Calculated properties

r²SCAN gives orthorhombic ScTi3N4(010) surface (Cmmm) a surface energy of 1.45 J/m². r²SCAN predicts that tetragonal Na8Sr (I4/mmm) has an average volume per atom of 40.3 Å^3/atom. r²SCAN predicts that CuAg (P4/mmm) has a volumetric mass density of 9.88 g cm⁻³, an energy relative to competing phases of 123 meV atom⁻¹, a cohesion energy of 3.26 eV atom⁻¹ and a density of states at the Fermi level of 0.27 per eV per atom. Measurements on CuAg (amorphous) find a density of 9.75 g/cm³ (metallic glass). r²SCAN predicts that the (0001) surface of D019 Mn3Ga (P63/mmc) has a surface energy of 1.39 J/m².